Computed values

Within HSE06 on r2SCAN+rVV10 geometries, the polar Pca2₁ phase of ZrO₂ with 3.12 cat.% Zn and compensating vacancies on 1.56% of O sites ((001)-oriented film at -2% epitaxial strain, biaxial, one Zr₃₁ZnO₆₃ special quasirandom structure, uniform switching through the Pbcm phase, oxygen ions passing through the cation planes) is found to have a theoretical band gap (at the transition state) of 4.91 eV.
Within HSE06 on r2SCAN+rVV10 geometries, beryllium-doped wurtzite ZnO (8.33% of cation sites) ((0001) film, in-plane biaxial strain -2%, a single quasi-random Zn₄₄Be₄O₄₈ configuration, best (lowest) unconstrained path found for reversing P in 48 f.u.) is found to have a theoretical band gap (at the transition state) of 2.76 eV.
o-HfO₂ (Pca2₁, polar) with 1.56% of O sites vacant and uncompensated ((001) film, 0% biaxial strain, Hf₃₂O₆₃ supercell, uniform switching with O crossing the cation planes via Pbcm) was studied in HSE06 on r2SCAN+rVV10 geometries, where its theoretical band gap (at the transition state) equals 3.17 eV.
Within HSE, As-doped wurtzite GaN (4.17% anion substitution) (supercell of Ga₄₈N₄₆As₂, σij = 0 for all components) (remark: this method missed its lab check) is found to have a theoretical band gap (counting any defect levels) of 2.54 eV.
the polar Pca2₁ phase of Hf₀.₅Zr₀.₅O₂ with 12.5 cat.% Sc and compensating vacancies on 3.12% of O sites ((111)-oriented film at +2% epitaxial strain, biaxial, one Hf₁₄Zr₁₄Sc₄O₆₂ special quasirandom structure, uniform switching through the Pbcm phase, oxygen ions passing through the cation planes) was studied in HSE06 on r2SCAN+rVV10 geometries (remark: the polar phase is strongly distorted), where its theoretical band gap (at the transition state) equals 5.10 eV.
Within HSE06 on r2SCAN+rVV10 geometries, a bilayer of WSiGeN4 (N-Si-N-W-N-Ge-N from the bottom) on WSiGeN4 (N-Ge-N-W-N-Si-N from the bottom) in AbBcBbA CbBaBbC stacking (anion positions in capital letters, lowest atomic plane first) (remark: not checked against measurements) is found to have a theoretical band gap of 2.19 eV.
Within HSE06 on r2SCAN+rVV10 geometries, Hf₀.₅Zr₀.₅O₂ with the monoclinic P21/c structure and dual cation substitution by Sc (3.12%) and P (3.12%) (fully relaxed, single Hf₁₅Zr₁₅ScPO₆₄ SQS) (remark: not checked against measurements) is found to have a theoretical band gap (counting any defect levels) of 5.38 eV.
Within HSE06 on r2SCAN+rVV10 geometries, TiO₂ (anatase, 16 f.u.) with Ti partially replaced by 1 Gd and 1 Ta (most favorable arrangement found, P1 symmetry, no external stress) (remark: not checked against measurements; 4f levels left out) is found to have a theoretical band gap of 3.69 eV.